DFT results

BaCuSeF (P4/nmm, no. 129), fluorine-site vacancy
functional: r2SCAN with HSE06 band edges
photoluminescence linewidth at room temperature for recombination of a valence-band hole with the defect in charge state 0: 0.40 eV